* ordered WSe1.25S0.75 in Cm, -0.75% [010] uniaxial strain: r2SCAN+D3(BJ) lattice parameter along the a axis 26.35 angstrom, cell parameter along the b axis 3.225 angstrom, cell length c 5.628 angstrom, theoretical density 8.697 g/cm^3, ⟨d_NN⟩ 2.454 angstrom, shortest S nearest-neighbour distance 2.400 angstrom
* TiIrCo4 in F-43m, +2.4% [001] uniaxial strain: PBEsol+DMFT largest long-lived d-shell local moment in the paramagnetic state 0.620 Bohr magnetons, largest instantaneous d-shell moment m_inst 1.604 Bohr magnetons, quasi-particle mass in units of the bare band mass 1.825
* Fe2InSi in P4/mmm, spins alternating (110) planes: HISS net magnetization 0.00 μB/atom
* CuO in P42/mmc: PBEsol electronic DOS in a window of about ±0.2 eV centered on the Fermi energy 0.547 states/eV per atom, avg. Fermi velocity v_F 3.053 10⁵ m/s
* Cd4Se3Te in Cm, -1.2% biaxial strain in the (100) plane: mBJ average electron effective mass 0.17 mₑ
* YSc4InN6 in P2/m: PET-MAD-S 1.6 (machine-learned potential) (remark: without LO-TO splitting) highest optical phonon frequency at Γ 642 cm⁻¹
* Ga5AgSeS7 in R3m: mTASK theoretical min. direct gap 1.094 eV
* Sc2Pt8Bi in P4/mmm: SevenNet-l3i5 (machine-learned potential) VRH shear modulus G 38.32 GPa, VRH Young's modulus 105.2 GPa, C11 207.3 GPa, C12 127.3 GPa, C13 102.9 GPa, C33 175.0 GPa
* C2H4N4 in P2_1/c: HSEsol theoretical bandgap 6.08 eV
* LiYbTe2 in R-3m: r²SCAN average electron effective mass 0.39 mₑ
* LuHBrI in P-3m1: r2SCANh theoretical min. direct gap 4.440 eV
* Sr2Ca2Sb2S in I4/mmm: MS1 cell volume per atom 33.8 Å3/atom
* ZrAu2Al in P63/mmc, -0.8% biaxial strain in the (0001) plane: PBEsol cell volume per atom 17.9 Å3/atom
* TiNbN in P4/nmm: PET-OMat-S (machine-learned potential) lowest Γ-point phonon frequency excluding acoustic modes (imaginary reported as negative) 127.0 cm⁻¹
* NaCaP in F-43m: PBEsol+D3 (remark: doubtful) harmonic average of the effective mass of holes over crystal directions 3.256 mₑ
* SrLaCu2In12 in I4/mmm: r²SCAN electronic DOS in a window of about ±0.4 eV centered on the Fermi energy 0.312 states/eV per atom